* Ti2AlN (space group P63/mmc), La migration by the vacancy mechanism, on Al's site, paired with a vacancy of Al: DFT (r2SCAN) La magnetic moment at the saddle point 0 μ_B, transition-state relaxation volume 12.0 Å3, d_min(La-Ti) at the TS 2.72 Å, d_min(La-Al) at the TS 2.81 Å